DFT results

At the r²SCAN+SOC level, a (010) slab of hafnium indium antimonide (Hf6In5Sb) (space group Cmmm) (19.8 Å slab) shows a N(E) within ~0.2 eV of EF of 0.589 states/eV per atom.

At the optPBE-vdW level, Au (space group Fm-3m) shows a N(E) within ~0.4 eV of EF of 0.303 states/eV per atom.

At the vdW-DF3-opt2 level, the (110) surface of Rb4Hg2O (space group C2/m) (12.4 Å film) shows a N(E) within ~0.2 eV of EF of 0.465 states/eV per atom.

According to r²SCAN+rVV10+SOC, hafnium germanide (Hf5Ge3) (space group P63/mcm) has a N(E) within ~0.4 eV of EF of 0.476 states/eV per atom.